Computed values

HfSiO4 [I41/amd], interstitial Al by DD-RSH-CAM → d_min(Al–O), q = +3 1.80 Å, d_min(Al–O), q = +1 1.67 Å